formula; space group; case; method; remark; result
Cr3Mg2N5; P6_3/mmc; -; DFT (r2SCAN); -; "shear modulus μ 171 GPa; elastic modulus 408 GPa"
Al3SbTe3(100) surface; Pmm2; -; r2SCAN+rVV10; -; "ionization potential (semilocal DFT) 5.19 eV; electron affinity (semilocal DFT) 4.08 eV"
Sc3In(AsO4)4; P-4m2; neutral O vacancy; DFT (r2SCAN); -; change in total cell magnetization due to one vacancy 0.00 Bohr magnetons
ZrSc2Ge3; Cmcm; -; DFT (r2SCAN); -; K_0 107 GPa
ε-Cu3Sb; Pmmn; -; DFT (r2SCAN); -; "shear modulus μ 25 GPa; elastic modulus 70 GPa"
Zr13N15; C2/m; interstitial He; DFT (r2SCAN); -; "binding energy of an extra helium atom to the host lattice -0.47 eV; ΔV_rel(He_i) 2.9 Å^3; change in total magnetization of the cell upon insertion of one He atom 0.00 Bohr magnetons"
HfSc7Gd7BaO16(110) surface; Cm; -; DFT (r2SCAN); may be polar; specific surface energy 0.86 J m⁻²
Hf2LaN4; Pnma; neutral missing nitrogen atom; DFT (r2SCAN); -; change in total cell magnetization due to one vacancy -4.97 Bohr magnetons
Pt8Ag14F; P2/m; (001) surface; BEEF-vdW, on RPBE's structures; -; "O adsorption energy (BEEF-vdW) 2.30 eV; BEEF-vdW-computed energy of adsorption for OOH 4.01 eV; ΔΔE_ads(O − OOH) from DFT with BEEF-vdW -1.71 eV"
V3BiBa2O11; P2_1/c; -; hybrid DFT (HSE06); -; calculated E_g^dir 4.46 eV
SnZrCs2Te4; P2/m; -; r2SCAN+rVV10; -; K_0 31 GPa
ZnSc3N; Pm-3m; -; DFT (r2SCAN); -; mean atomic volume 16.9 Å3/atom